Computed values

Sc<sub>5</sub>BiTe<sub>4</sub> (Immm), neutral N interstitial, 30 atoms per supercell | r²SCAN | electronic density of states near the Fermi level (within about 0.4 eV): 0.609 states/eV per atom
La<sub>2</sub>Co<sub>2</sub>O<sub>5</sub> (C2/c) | MACE-MPA-0 (machine-learned potential) | bulk modulus B: 107 GPa